Computed values

formula & case & theory & remark & result \\
\hline
an isolated pair of neutral W and Tl atoms & lowest electronic state found, relative to the separate atoms & scalar-relativistic LDA & not checked against measurements; lacks spin-orbit coupling, which matters here & interaction energy at a separation of 1.2 Å 137.1 eV; interaction energy at a separation of 1.3 Å 90.09 eV; interaction energy at a separation of 1.4 Å 59.42 eV; interaction energy at a separation of 1.5 Å 38.84 eV; interaction energy at a separation of 1.6 Å 25.08 eV; interaction energy at a separation of 1.8 Å 9.805 eV \\
neutral Be atom interacting with a neutral Al atom in vacuum & lowest electronic state found, relative to the separated-atom limit & scalar-relativistic MP2 & not checked against measurements & interaction energy at a separation of 0.6 Å 107.5 eV; interaction energy at a separation of 0.7 Å 66.91 eV; interaction energy at a separation of 0.8 Å 44.33 eV; interaction energy at a separation of 0.9 Å 30.98 eV; interaction energy at a separation of 1 Å 22.44 eV; interaction energy at a separation of 1.1 Å 16.50 eV \\
an isolated pair of neutral Kr and Rb atoms & lowest electronic state found, relative to the separate atoms & scalar-relativistic MP2 & not checked against measurements & interaction energy at a separation of 2.2 Å 4.338 eV; interaction energy at a separation of 2.4 Å 2.259 eV; interaction energy at a separation of 2.6 Å 1.165 eV; interaction energy at a separation of 2.8 Å 0.602 eV; interaction energy at a separation of 3 Å 0.318 eV; interaction energy at a separation of 3.25 Å 0.153 eV \\
neutral He atom interacting with a neutral Zr atom in vacuum & lowest electronic state found, relative to the separated-atom limit & scalar-relativistic Hartree-Fock & not checked against measurements & interaction energy at a separation of 0.3 Å 728.2 eV; interaction energy at a separation of 0.35 Å 526.2 eV; interaction energy at a separation of 0.4 Å 386.3 eV; interaction energy at a separation of 0.45 Å 286.3 eV; interaction energy at a separation of 0.5 Å 214.3 eV; interaction energy at a separation of 0.6 Å 124.9 eV \\
neutral P atom interacting with a neutral V atom in vacuum & lowest electronic state found, relative to the separated-atom limit & scalar-relativistic r²SCAN & not checked against measurements; r2SCAN's free V atom has a configuration that isn't the lowest in CCSD(T) & interaction energy at a separation of 1.4 Å 9.201 eV; interaction energy at a separation of 1.5 Å 4.583 eV; interaction energy at a separation of 1.6 Å 1.397 eV; interaction energy at a separation of 1.8 Å -1.859 eV; interaction energy at a separation of 2 Å -2.835 eV \\
neutral B atom interacting with a neutral Xe atom in vacuum & lowest electronic state found, relative to the separated-atom limit & scalar-relativistic Hartree-Fock & not checked against measurements & interaction energy at a separation of 0.15 Å 8909.7 eV; interaction energy at a separation of 0.2 Å 5213.6 eV; interaction energy at a separation of 0.25 Å 3258.9 eV; interaction energy at a separation of 0.3 Å 2154.1 eV; interaction energy at a separation of 0.35 Å 1502.7 eV; interaction energy at a separation of 0.4 Å 1095.2 eV \\
neutral Cs atom interacting with a neutral Pb atom in vacuum & lowest electronic state found, relative to the separated-atom limit & scalar-relativistic PBE0 & not checked against measurements; lacks spin-orbit coupling, which matters here & interaction energy at a separation of 2 Å 10.08 eV; interaction energy at a separation of 2.2 Å 4.821 eV; interaction energy at a separation of 2.4 Å 2.111 eV; interaction energy at a separation of 2.6 Å 0.702 eV; interaction energy at a separation of 2.8 Å -0.392 eV; interaction energy at a separation of 3 Å -0.994 eV \\
neutral Ti atom interacting with a neutral Mn atom in vacuum & lowest electronic state found, relative to the separated-atom limit & scalar-relativistic MP2 & not checked against measurements & interaction energy at a separation of 0.25 Å 6363.0 eV; interaction energy at a separation of 0.3 Å 4077.6 eV; interaction energy at a separation of 0.35 Å 2728.3 eV; interaction energy at a separation of 0.4 Å 1907.4 eV; interaction energy at a separation of 0.45 Å 1387.6 eV; interaction energy at a separation of 0.5 Å 1028.4 eV \\
neutral Ne atom interacting with a neutral Y atom in vacuum & lowest electronic state found, relative to the separated-atom limit & scalar-relativistic CCSD(T) & not checked against measurements & interaction energy at a separation of 1.5 Å 9.379 eV; interaction energy at a separation of 1.6 Å 6.192 eV; interaction energy at a separation of 1.8 Å 2.734 eV; interaction energy at a separation of 2 Å 1.299 eV; interaction energy at a separation of 2.2 Å 0.756 eV; interaction energy at a separation of 2.4 Å 0.450 eV \\
neutral P atom interacting with a neutral Y atom in vacuum & lowest electronic state found, relative to the separated-atom limit & scalar-relativistic Hartree-Fock & not checked against measurements & interaction energy at a separation of 1.1 Å 80.63 eV; interaction energy at a separation of 1.2 Å 53.28 eV; interaction energy at a separation of 1.3 Å 35.67 eV; interaction energy at a separation of 1.4 Å 23.83 eV; interaction energy at a separation of 1.5 Å 15.79 eV; interaction energy at a separation of 1.6 Å 10.36 eV \\
neutral O atom interacting with a neutral F atom in vacuum & lowest electronic state found, relative to the separated-atom limit & scalar-relativistic MP2 & not checked against measurements; the basis may hold a barely bound electron too tightly & interaction energy at a separation of 0.7 Å 48.04 eV \\
neutral Cl atom interacting with a neutral Xe atom in vacuum & lowest electronic state found, relative to the separated-atom limit & scalar-relativistic Hartree-Fock & not checked against measurements & interaction energy at a separation of 0.6 Å 979.8 eV; interaction energy at a separation of 0.7 Å 594.8 eV; interaction energy at a separation of 0.8 Å 383.6 eV; interaction energy at a separation of 0.9 Å 260.3 eV; interaction energy at a separation of 1 Å 180.6 eV; interaction energy at a separation of 1.1 Å 126.5 eV \\
neutral As atom interacting with a neutral Y atom in vacuum & lowest electronic state found, relative to the separated-atom limit & scalar-relativistic CCSD(T) & not checked against measurements & interaction energy at a separation of 1.6 Å 13.19 eV; interaction energy at a separation of 1.8 Å 4.444 eV; interaction energy at a separation of 2 Å -0.053 eV; interaction energy at a separation of 2.2 Å -2.028 eV \\
an isolated pair of neutral Al atoms & lowest electronic state found, relative to the separate atoms & scalar-relativistic CCSD(T) & not checked against measurements & interaction energy at a separation of 0.8 Å 105.7 eV; interaction energy at a separation of 0.9 Å 68.81 eV; interaction energy at a separation of 1 Å 47.08 eV; interaction energy at a separation of 1.1 Å 33.50 eV; interaction energy at a separation of 1.2 Å 24.44 eV; interaction energy at a separation of 1.3 Å 17.79 eV \\
an isolated pair of neutral N and Fe atoms & lowest electronic state found, relative to the separate atoms & scalar-relativistic PBE0 & not checked against measurements & interaction energy at a separation of 0.9 Å 28.31 eV; interaction energy at a separation of 1 Å 14.51 eV; interaction energy at a separation of 1.1 Å 6.574 eV; interaction energy at a separation of 1.2 Å 2.114 eV; interaction energy at a separation of 1.3 Å -0.258 eV; interaction energy at a separation of 1.4 Å -1.610 eV \\
an isolated pair of neutral Pt atoms & lowest electronic state found, relative to the separate atoms & scalar-relativistic Hartree-Fock & not checked against measurements & interaction energy at a separation of 0.45 Å 7971.2 eV; interaction energy at a separation of 0.5 Å 5533.2 eV; interaction energy at a separation of 0.6 Å 2844.3 eV; interaction energy at a separation of 0.7 Å 1579.3 eV; interaction energy at a separation of 0.8 Å 913.7 eV; interaction energy at a separation of 0.9 Å 543.3 eV \\
neutral He atom interacting with a neutral I atom in vacuum & lowest electronic state found, relative to the separated-atom limit & scalar-relativistic LDA & not checked against measurements & interaction energy at a separation of 1.4 Å 5.724 eV; interaction energy at a separation of 1.5 Å 4.006 eV; interaction energy at a separation of 1.6 Å 2.795 eV; interaction energy at a separation of 1.8 Å 1.330 eV; interaction energy at a separation of 2 Å 0.599 eV; interaction energy at a separation of 2.2 Å 0.243 eV \\
neutral Mo atom interacting with a neutral Ag atom in vacuum & lowest electronic state found, relative to the separated-atom limit & scalar-relativistic Hartree-Fock & not checked against measurements & interaction energy at a separation of 0.3 Å 11556.1 eV; interaction energy at a separation of 0.35 Å 7958.2 eV; interaction energy at a separation of 0.4 Å 5482.3 eV; interaction energy at a separation of 0.45 Å 3888.0 eV; interaction energy at a separation of 0.5 Å 2853.3 eV; interaction energy at a separation of 0.6 Å 1639.1 eV \\
neutral Be atom interacting with a neutral Nb atom in vacuum & lowest electronic state found, relative to the separated-atom limit & scalar-relativistic ωB97M-V & not checked against measurements & interaction energy at a separation of 0.8 Å 84.86 eV; interaction energy at a separation of 0.9 Å 52.52 eV; interaction energy at a separation of 1 Å 32.38 eV; interaction energy at a separation of 1.1 Å 20.13 eV; interaction energy at a separation of 1.2 Å 12.83 eV; interaction energy at a separation of 1.3 Å 8.541 eV \\
neutral B atom interacting with a neutral Hf atom in vacuum & lowest electronic state found, relative to the separated-atom limit & scalar-relativistic LDA & not checked against measurements; lacks spin-orbit coupling, which matters here & interaction energy at a separation of 0.7 Å 181.3 eV; interaction energy at a separation of 0.8 Å 106.5 eV; interaction energy at a separation of 0.9 Å 62.28 eV; interaction energy at a separation of 1 Å 36.31 eV; interaction energy at a separation of 1.1 Å 21.20 eV; interaction energy at a separation of 1.2 Å 12.09 eV \\
an isolated pair of neutral Ca and Se atoms & lowest electronic state found, relative to the separate atoms & scalar-relativistic Hartree-Fock & not checked against measurements & interaction energy at a separation of 2 Å 1.485 eV; interaction energy at a separation of 2.2 Å -0.479 eV \\
neutral Ne atom interacting with a neutral Al atom in vacuum & lowest electronic state found, relative to the separated-atom limit & scalar-relativistic PBE0 & not checked against measurements & interaction energy at a separation of 0.1 Å 9781.7 eV; interaction energy at a separation of 0.15 Å 5084.9 eV; interaction energy at a separation of 0.2 Å 3059.1 eV; interaction energy at a separation of 0.25 Å 1957.0 eV; interaction energy at a separation of 0.3 Å 1298.1 eV; interaction energy at a separation of 0.35 Å 891.2 eV \\
neutral Pd atom interacting with a neutral Ir atom in vacuum & lowest electronic state found, relative to the separated-atom limit & scalar-relativistic PBE0 & not checked against measurements; lacks spin-orbit coupling, which matters here & interaction energy at a separation of 1.1 Å 155.4 eV; interaction energy at a separation of 1.2 Å 96.81 eV; interaction energy at a separation of 1.3 Å 60.46 eV; interaction energy at a separation of 1.4 Å 37.07 eV; interaction energy at a separation of 1.5 Å 22.24 eV; interaction energy at a separation of 1.6 Å 12.92 eV \\
homonuclear pair of neutral bromine atoms in isolation & lowest electronic state found, relative to the separated-atom limit & scalar-relativistic LDA & not checked against measurements & interaction energy at a separation of 0.7 Å 609.8 eV; interaction energy at a separation of 0.8 Å 364.9 eV; interaction energy at a separation of 0.9 Å 231.0 eV; interaction energy at a separation of 1 Å 150.8 eV; interaction energy at a separation of 1.1 Å 99.25 eV; interaction energy at a separation of 1.2 Å 64.71 eV \\
homonuclear pair of neutral lithium atoms in isolation & lowest electronic state found, relative to the separated-atom limit & scalar-relativistic MP2 & not checked against measurements; less sure, as one determinant describes the pair poorly & interaction energy at a separation of 1.3 Å 3.220 eV \\
neutral Na atom interacting with a neutral Ti atom in vacuum & lowest electronic state found, relative to the separated-atom limit & scalar-relativistic ωB97M-V & not checked against measurements & interaction energy at a separation of 2.6 Å -0.155 eV \\
neutral S atom interacting with a neutral V atom in vacuum & lowest electronic state found, relative to the separated-atom limit & scalar-relativistic CCSD(T) & not checked against measurements & interaction energy at a separation of 1.3 Å 15.64 eV; interaction energy at a separation of 1.4 Å 8.290 eV; interaction energy at a separation of 1.5 Å 3.467 eV; interaction energy at a separation of 1.6 Å 0.219 eV; interaction energy at a separation of 1.8 Å -3.223 eV \\
neutral Sc atom interacting with a neutral Br atom in vacuum & lowest electronic state found, relative to the separated-atom limit & scalar-relativistic PBE0 & not checked against measurements & interaction energy at a separation of 1.2 Å 54.72 eV; interaction energy at a separation of 1.3 Å 36.55 eV; interaction energy at a separation of 1.4 Å 23.39 eV; interaction energy at a separation of 1.5 Å 14.37 eV; interaction energy at a separation of 1.6 Å 8.108 eV; interaction energy at a separation of 1.8 Å 0.818 eV \\
neutral Be atom interacting with a neutral C atom in vacuum & lowest electronic state found, relative to the separated-atom limit & scalar-relativistic MP2 & not checked against measurements & interaction energy at a separation of 0.25 Å 425.6 eV; interaction energy at a separation of 0.3 Å 284.0 eV; interaction energy at a separation of 0.35 Å 196.0 eV; interaction energy at a separation of 0.4 Å 139.8 eV; interaction energy at a separation of 0.45 Å 102.8 eV; interaction energy at a separation of 0.5 Å 77.94 eV \\
neutral S atom interacting with a neutral Sc atom in vacuum & lowest electronic state found, relative to the separated-atom limit & scalar-relativistic MP2 & not checked against measurements & interaction energy at a separation of 0.45 Å 1017.6 eV; interaction energy at a separation of 0.5 Å 765.1 eV; interaction energy at a separation of 0.6 Å 463.6 eV; interaction energy at a separation of 0.7 Å 300.8 eV; interaction energy at a separation of 0.8 Å 192.7 eV; interaction energy at a separation of 0.9 Å 120.0 eV \\
neutral Cu atom interacting with a neutral In atom in vacuum & lowest electronic state found, relative to the separated-atom limit & scalar-relativistic CCSD(T) & not checked against measurements; less sure, as one determinant describes the pair poorly & interaction energy at a separation of 1 Å 160.8 eV; interaction energy at a separation of 1.1 Å 101.5 eV \\
neutral Ag atom interacting with a neutral In atom in vacuum & lowest electronic state found, relative to the separated-atom limit & scalar-relativistic r²SCAN & not checked against measurements & interaction energy at a separation of 1.4 Å 46.57 eV; interaction energy at a separation of 1.5 Å 29.68 eV; interaction energy at a separation of 1.6 Å 18.67 eV; interaction energy at a separation of 1.8 Å 6.542 eV; interaction energy at a separation of 2 Å 1.354 eV; interaction energy at a separation of 2.2 Å -0.829 eV \\